DFT results

crystal & case & functional & remark & result \\
\hline
β-Al$_{0.75}$In$_{0.5}$Ga$_{0.75}$O$_3$/β-Al$_{0.5}$Ga$_{1.5}$O$_3$ heterojunction, strained to β-Ga$_2$O$_3$ (001) & - & a dielectric-dependent hybrid + SOC & this method failed a lab check: barrier for holes & VBO (β-Al$_{0.75}$In$_{0.5}$Ga$_{0.75}$O$_3$ − β-Al$_{0.5}$Ga$_{1.5}$O$_3$) 0.089 eV \\
Ni(111) coating on MgO(001) (rock salt structure) & - & r2SCAN+rVV10 with HSE06 band edges & - & Φ$_{Bn}$ 3.24 eV \\
cubic TaC(100) on top of orthorhombic AgCu$_2$PS$_4$(110) & - & r2SCAN+rVV10 & this method failed a lab check: work of separation & W$_{sep}$ 0.65 J/m² \\
I-42d CdSnAs2(110) on I-42d CdSnP2(110) & - & r2SCAN+rVV10 & - & W$_{sep}$ 1.51 J/m²; minimum film–substrate interatomic distance 2.52 Å; potential energy step across the interfacial dipole layer -0.12 eV \\
tetragonal Ba$_3$TiS$_5$(001)/orthorhombic SrHfO$_3$(010) & - & r2SCAN+rVV10 with HSE06 band edges & - & VBO (Ba$_3$TiS$_5$ − SrHfO$_3$) 3.30 eV; CBO (Ba$_3$TiS$_5$ − SrHfO$_3$) -0.23 eV \\
interface between TiPt$_8$ and SiGe(100) & - & r2SCAN with HSE06 band edges & this method failed its lab check & Φ$_{Bn}$ 0.92 eV; Φ$_{Bp}$ 0.11 eV \\
orthorhombic TlAgTe(100)/spinel MgSc$_2$S$_4$(100) & - & r2SCAN+rVV10 with HSE06 band edges & - & VBO (TlAgTe − MgSc$_2$S$_4$) 1.97 eV; CBO (TlAgTe − MgSc$_2$S$_4$) 0.24 eV \\
F-43m CdTe(110) on F-43m BN(110) & - & r2SCAN+rVV10 & - & W$_{sep}$ 0.26 J/m²; shortest distance across the interface 3.23 Å; dipole potential step across the interface -0.21 eV \\
CuAu(101) coating on OsO$_2$(110) (rutile structure) & - & r2SCAN+rVV10 & - & W$_{sep}$ 1.61 J/m²; W$_{adh}$ (upper limit 2 × metal surface energy) 1.61 J/m²; contact angle (CA) 82 degrees; equilibrium interfacial distance d$_0$ 1.63 Å \\
tetragonal Mo$_2$N(001)/tetragonal BaSe$_3$(100) contact & - & r2SCAN+rVV10 with HSE06 band edges & this method failed a lab check: a barrier's change between two metals on one substrate & Φ$_{Bn}$ 1.12 eV; Φ$_{Bp}$ 0.74 eV \\
tetragonal Sn(110)/rhombohedral Sr$_3$P$_2$O$_8$(01-15) contact & - & r2SCAN+rVV10 with HSE06 band edges & this method failed a lab check: a barrier's change between two metals on one substrate & Φ$_{Bn}$ 3.17 eV; Φ$_{Bp}$ 4.36 eV \\
cubic AlAs(110)/cubic antiperovskite Ca$_3$PN(110) & - & r2SCAN+rVV10 with HSE06 band edges & - & VBO (AlAs − Ca$_3$PN) -1.49 eV; CBO (AlAs − Ca$_3$PN) -1.13 eV \\
CoSi$_2$(001) contact to Si(001) with Co at half-monolayer coverage and boron substituted for silicon at the interface & 0.84×10¹⁴ cm⁻² & DFT (r2SCAN) & another sort of site lies lower; the contact is strongly strained; an idealized interface; this method failed its lab check & E$_{seg}$ (from bulk Si) -0.22 eV; E(solute at interface) − E(solute in bulk CoSi$_2$) -1.28 eV \\
tetragonal BiOF(001)/rhombohedral NaHF$_2$(01-12) & - & r2SCAN+rVV10 with HSE06 band edges & - & VBO (BiOF − NaHF$_2$) 2.41 eV \\
Pmmn TaNi3(001) on Pm-3m Mg3NF3(100) & - & r2SCAN+rVV10 & - & shortest distance across the interface 2.01 Å; dipole potential step across the interface 1.89 eV \\
V on c-BN(001) & - & r2SCAN with HSE06 band edges & this method failed its lab check & Φ$_{Bn}$ 2.87 eV; Φ$_{Bp}$ 2.91 eV \\